{"formula": "Bi4S3Se3", "case": "two-dimensional crystal", "xc": "PBE", "electron affinity [eV]": 5.24}
{"formula": "Ge2BiSb3Te8", "case": "sheet, +0.75% biaxial strain in its plane", "xc": "PW91", "remark": "doubtful", "electron affinity [eV]": 4.41}
{"formula": "MoSe2", "case": "sheet, +1% biaxial strain in its plane", "xc": "revPBE", "electron affinity [eV]": 3.98}
{"formula": "WSe2 (tungsten(IV) selenide)", "case": "two-dimensional crystal", "xc": "revPBE", "electron affinity [eV]": 3.51}
{"formula": "GeSb2Se4", "case": "two-dimensional crystal", "xc": "LDA", "remark": "doubtful", "electron affinity [eV]": 4.79}
{"formula": "BiSb3Te6", "case": "two-dimensional crystal", "xc": "LDA", "electron affinity [eV]": 4.51}
{"formula": "MoWTe4", "case": "two-dimensional crystal", "xc": "PBEsol", "electron affinity [eV]": 3.67}
{"formula": "MgSnO2", "case": "two-dimensional crystal, uniaxial Δa/a_0 = -3%, with a the shortest lattice vector", "xc": "optB88-vdW", "remark": "doubtful", "electron affinity [eV]": 1.68}